Simulation summary

* palladium nickel silicide PdNiSi₂ [P2₁], (100) slab, 9.0 Å film: PBE work function 4.90 eV
* PdSi [P4/nmm], (001) surface, 5.0 Å film: PBE work function 4.37 eV
* indium metal (In) [I4/mmm], (110) slab, 7.3 Å film: PBE work function 4.04 eV [observed: In (I4/mmm): work function = 4.1 eV (approximate)]
* anatase-type iridium(IV) oxide(110) surface, 8.2 Å film: r2SCAN work function 6.32 eV
* Nb₂CN(100) surface [Imm2], 4.5 Å film: PBE work function 3.93 eV
* B1 zirconium(IV) carbide(110) surface, 5.0 Å film: optB86b-vdW work function 3.72 eV [observed: ZrC (Fm-3m): work function = 3.8 eV]
* ThCr2Si2-type BaRu2As2 [I4/mmm], (101) surface, 11.9 Å film: PBE work function 4.15 eV
* Pb3Se2Te [C2/m], (010) surface, 6.7 Å film: PBE work function 4.45 eV